First-principles data

According to r²SCAN+rVV10, Cr(110) on Hf-ended SrHfO3(010) (orthorhombic perovskite structure) (remark: this method failed a lab check: a work of adhesion's change between two substrates) has an interface separation energy of 1.70 J/m2, a work of adhesion (lesser of the work of separation and twice the metal surface energy) of 1.70 J/m2 and a θ<sub>c</sub> of 117 degrees. At the r²SCAN+rVV10 level, Cu<sub>2</sub>CdSnTe<sub>4</sub>(001) (I-42m) covered by BN(0001) (P6<sub>3</sub>/mmc) shows a work of separation per unit area of 0.283 J/m2, a closest atomic contact across the interface of 3.24 Å and an interfacial dipole energy of -0.309 eV.